DFT results

LDA run on Mg2Ba, thin (10-10)-oriented layer, film thickness ~11 Å finished: density of electronic states g(E) within roughly 0.2 eV on either side of the Fermi level = 0.966 states/eV per atom
HSE06@PBE run on Ge3Si [Imm2], (010) surface, 6.5 Å film, hydrogen-capped finished: VBM depth below vacuum = 4.80 eV
PBE run on Y2TaNbO8 [P2], neutral Nb-on-Y antisite (site 2 of 2), 24-atom cell (remark: doubtful) finished: largest atomic spin magnetic moment = 1.122 μB
PET-OMat-S (machine-learned potential) run on NbTaSe2Te2 [P-6m2], antimony-on-selenium substitution, 1 of 8 replaced (remark: doubtful: it includes the strain energy of another functional's geometry) finished: substitution energy E_sub = 1.73 eV
PBE+D3(BJ) run on ZrPI [P3m1], two-dimensional crystal, layer number N = 1 finished: heat of formation = -0.84 eV per atom
LDA run on Nb3TaLi2Na2O12 [R3] (remark: doubtful: it includes the strain energy of another functional's geometry) finished: NaLiTa2O6–NaLiNb2O6 mixing energy (R3 endmembers as reference) = 0.635 meV/atom
r2SCAN run on ordered Ge0.25Si0.75 [Pmma], phosphorus-on-silicon substitution (site 3 of 3), 1 of 24 replaced finished: cell length a = 3.875 Å, lattice parameter b = 3.912 Å, c-axis length = 10.84 Å, average nearest-neighbor distance at the 4-coordinate dopant site = 2.343 Å, change in cell volume per atom = -0.767 %
MACE-MPA-0 (machine-learned potential) run on HfO2 [P42/nmc], neutral Hf vacancy, 24-atom cell, Hf-rich finished: energy of formation = 16.27 eV
r2SCAN run on Ta2Mo3 [Fmmm], (010) surface, 9.2 Å film (remark: doubtful) finished: density of electronic states g(E) within roughly 0.2 eV on either side of the Fermi level = 0.705 states/eV per atom
r2SCAN run on WNbTa2O8 [P-1] (remark: doubtful: the cell and its end members may not have kept one structure) finished: Nb3WO8–Ta3WO8 mixing energy (C2/m endmembers as reference) = -7.676 meV/atom
LDA run on TaMoS4 [P-6m2], P substituting for S (next to 3 Mo), 1 in 36 (remark: doubtful: it includes the strain energy of another functional's geometry) finished: substitution energy E_sub = 1.87 eV
r2SCAN run on MoNbN2 [Pmm2] finished: cell length a = 2.856 Å, lattice parameter b = 2.907 Å, c-axis length = 5.036 Å
r²SCAN+rVV10 run on PbCdSSe [R3m], (11-20) surface, 10.4 Å film finished: EA = 3.51 eV
MACE-MPA-0 (machine-learned potential) run on AgCa(001) surface [Cmcm], 11.7 Å thin film finished: surface formation energy = 0.59 J m-2
SevenNet-0 (machine-learned potential) run on Fe3Co2 [R-3m], (0001) surface, 4.1 Å film finished: surface formation energy = 2.33 J m-2
PBEsol run on ordered W0.5Mo0.5Al5 [P312], silicon-on-aluminum substitution (site 2 of 5), 1 of 30 replaced finished: cell length a = 4.869 Å, c-axis length = 8.817 Å, average nearest-neighbor distance at the 12-coordinate dopant site = 2.770 Å, change in cell volume per atom = -0.503 %